Within DFT-LDA, iron monoantimonide [P6₃/mmc] (ferromagnetic) is found to have an electronic density of states near the Fermi level (within about 0.4 eV) of 1.021 states/eV per atom, a spin polarisation near the Fermi level of -40.44 % and a largest single-site spin moment (m_max) of 1.367 Bohr magnetons.
Within r2SCAN meta-GGA, WS3 [P6/mmm] is found to have an electronic density of states near the Fermi level (within about 0.4 eV) of 0.522 states/eV per atom.
Ta₄BC [P4/mcc] was studied in MS2, where its electronic density of states near the Fermi level (within about 0.4 eV) equals 0.423 states/eV per atom.
Within WC, Pd5NiTe6 [P-3m1] is found to have an electronic density of states near the Fermi level (within about 0.4 eV) of 0.579 states/eV per atom.
Ti8CN3 [C222] (at 12 GPa) was studied in DFT (PBE), where its electronic density of states near the Fermi level (within about 0.4 eV) equals 0.494 states/eV per atom.
Within RPBE, La₂Pd₂ZnSn intermetallic [Pc] (biaxially strained by +2.4% in the (100) plane) is found to have an electronic density of states near the Fermi level (within about 0.4 eV) of 0.651 states/eV per atom.
MnFePtNi₉ intermetallic [Amm2] was studied in DFT (PBEsol), where its electronic density of states near the Fermi level (within about 0.4 eV) equals 1.130 states/eV per atom, its spin polarisation near the Fermi level equals -38.89 % and its largest single-site spin moment (m_max) equals 3.125 Bohr magnetons.
gold silver indium germanide (AuAg₉InGe) [Pm] (in the unit cell of AuAg₉InSn) was studied in DFT (PBEsol), where its electronic density of states near the Fermi level (within about 0.4 eV) equals 0.302 states/eV per atom.
Within DFT (PBEsol), Cu8SbAs3 [Amm2] (-1% biaxial strain in the (010) plane) is found to have an electronic density of states near the Fermi level (within about 0.4 eV) of 0.308 states/eV per atom.
VSiC2 [P3m1] was studied in LAK, where its electronic density of states near the Fermi level (within about 0.4 eV) equals 0.293 states/eV per atom.
Within DFT (PBEsol), Zr4Co2In5 [P2/m] (+1.5% biaxial strain in the (001) plane) is found to have an electronic density of states near the Fermi level (within about 0.4 eV) of 0.551 states/eV per atom, an energy relative to the unstrained structure of 4.243 meV per atom and an avg. in-plane stress (+ = tension) of 2.440 GPa.
Within DFT (PBEsol), TaNbCo4 [R-3m] is found to have an electronic density of states near the Fermi level (within about 0.4 eV) of 1.460 states/eV per atom, a spin polarisation near the Fermi level of -4.37 % and a largest single-site spin moment (m_max) of 0.194 Bohr magnetons.